First-principles data

Within WC, UCoGa5 (#123) is found to have an electronic DOS in a window of about ±0.2 eV centered on the Fermi energy of 0.653 states/eV per atom.
Fe5Ga (#123) (on the lattice of Fe5Si) was studied in MS1, where its electronic DOS in a window of about ±0.2 eV centered on the Fermi energy equals 0.655 states/eV per atom, its electron spin polarization in an energy window around E_F equals -3.47 % and its maximum atom-resolved spin moment equals 2.455 μ_B.
Within TPSS, MnLi3Zn4 (#123) (on the lattice of MnAg3Zn4) is found to have an electronic DOS in a window of about ±0.2 eV centered on the Fermi energy of 0.398 states/eV per atom, an electron spin polarization in an energy window around E_F of -22.56 % and a maximum atom-resolved spin moment of 2.946 μ_B.
Within rSCAN, TiCo2IrSi5 (#156) is found to have an electronic DOS in a window of about ±0.2 eV centered on the Fermi energy of 0.489 states/eV per atom.
Within r2SCAN, WPt2Ni2 (#12) is found to have an electronic DOS in a window of about ±0.2 eV centered on the Fermi energy of 0.730 states/eV per atom.
AuCuFe2O4 (#187) was studied in LDA, where its electronic DOS in a window of about ±0.2 eV centered on the Fermi energy equals 1.187 states/eV per atom, its electron spin polarization in an energy window around E_F equals -19.78 % and its maximum atom-resolved spin moment equals 3.117 μ_B.
Within N12, ScTaCo4Ga2 (P-6m2) is found to have an electronic DOS in a window of about ±0.2 eV centered on the Fermi energy of 1.026 states/eV per atom, an electron spin polarization in an energy window around E_F of -18.96 % and a maximum atom-resolved spin moment of 0.315 μ_B.
Pt7Pd (#225) (+1.5% biaxial strain in the (001) plane) was studied in r2SCAN, where its electronic DOS in a window of about ±0.2 eV centered on the Fermi energy equals 1.844 states/eV per atom, its strain energy per atom equals 4.420 meV/atom and its ⟨σ_∥⟩ (tension positive) equals 2.845 GPa.
TaPd6Zn (P4/mmm) (at 6 GPa) was studied in HSE12s (remark: doubtful), where its electronic DOS in a window of about ±0.2 eV centered on the Fermi energy equals 0.188 states/eV per atom.
IrCoNiSi6 (Imm2) was studied in r2SCAN, where its electronic DOS in a window of about ±0.2 eV centered on the Fermi energy equals 0.235 states/eV per atom.
Within LDA, Hf2TaSe6 (C2/m) is found to have an electronic DOS in a window of about ±0.2 eV centered on the Fermi energy of 0.328 states/eV per atom.
TiCo2Si6 (#164) (-3% biaxial strain in the (11-20) plane) was studied in BLYP, where its electronic DOS in a window of about ±0.2 eV centered on the Fermi energy equals 0.367 states/eV per atom.
NaTiS2 (#164) (at 15 GPa) was studied in HSE06, where its electronic DOS in a window of about ±0.2 eV centered on the Fermi energy equals 0.377 states/eV per atom and its avg. Fermi velocity v_F equals 4.955 10⁵ m/s.
Sn3Te4 (#166) was studied in rev-vdW-DF2, where its electronic DOS in a window of about ±0.2 eV centered on the Fermi energy equals 0.555 states/eV per atom.
Within PBEsol+SOC, TaRh (#65) (remark: doubtful: the average over energy may be far from the value at the Fermi level itself, and can even change the other way) is found to have an electronic DOS in a window of about ±0.2 eV centered on the Fermi energy of 0.829 states/eV per atom.
MnCdAl2 (I4/mmm) (on the lattice of MnGaAl2) was studied in HSE06, where its electronic DOS in a window of about ±0.2 eV centered on the Fermi energy equals 0.443 states/eV per atom, its electron spin polarization in an energy window around E_F equals -30.20 % and its maximum atom-resolved spin moment equals 4.025 μ_B.
Within optB86b-vdW, TiNi2Ga (#123) (+0.8% biaxial strain in the (001) plane) is found to have an electronic DOS in a window of about ±0.2 eV centered on the Fermi energy of 0.830 states/eV per atom and an avg. Fermi velocity v_F of 2.499 10⁵ m/s.
Within rMGGAC, CdAsI (P21/m) (on the lattice of CdSbI) is found to have an electronic DOS in a window of about ±0.2 eV centered on the Fermi energy of 0.118 states/eV per atom.
Within r2SCAN, Mn2PdNi3 (#10) is found to have an electronic DOS in a window of about ±0.2 eV centered on the Fermi energy of 0.513 states/eV per atom, an electron spin polarization in an energy window around E_F of -47.85 % and a maximum atom-resolved spin moment of 3.713 μ_B.
SrAg2Pt (Cmcm) was studied in HSE06, where its electronic DOS in a window of about ±0.2 eV centered on the Fermi energy equals 0.280 states/eV per atom.
As measured, MnPd (CuAuI type, P4/mmm) at ambient pressure has an ordered moment of 4.4 μB (for Mn, 298 K, neutron diffraction). Within OFR2, MnPd (#123) (at 3 GPa) (remark: not the ground state) is found to have an electronic DOS in a window of about ±0.2 eV centered on the Fermi energy of 0.354 states/eV per atom, an avg. Fermi velocity v_F of 6.866 10⁵ m/s, an electron spin polarization in an energy window around E_F of -28.69 % and a maximum atom-resolved spin moment of 3.986 μ_B.
Within AM05, Ti2Ru6C (#225) is found to have an electronic DOS in a window of about ±0.2 eV centered on the Fermi energy of 1.003 states/eV per atom.
Within PBEsol, NiGe (#198) (+2% uniaxial strain along [111]) (remark: doubtful: the average over energy may be far from the value at the Fermi level itself, and can even change the other way) is found to have an electronic DOS in a window of about ±0.2 eV centered on the Fermi energy of 0.418 states/eV per atom.
Ge3Se4 (#12) (+0.8% biaxial strain in the (010) plane) was studied in LDA, where its electronic DOS in a window of about ±0.2 eV centered on the Fermi energy equals 0.370 states/eV per atom.